* cubic TiIrHgAl (F-43m): r²SCAN density of states within about 0.2 eV of the Fermi level 0.478 states/eV per atom, mean Fermi velocity 2.580 10⁵ m/s